First-principles data

crystal & symmetry & theory & remark & bulk modulus [GPa] \\
\hline
YScCS & R3m, rhombohedral & DFT (PBEsol) & - & 120 \\
InGa$_2$N$_2$As & Imm2, orthorhombic & MACE-MPA-0 (machine-learned potential) & doubtful: it relaxed to a cell whose proportions differ from the given one's by over 8% & 82 \\
HfZrN & P3m1, trigonal & PET-OMat-S (machine-learned potential) & - & 152 \\
ZrHf$_2$B$_6$ & P6/mmm, hexagonal & PET-OMat-S (machine-learned potential) & - & 236 \\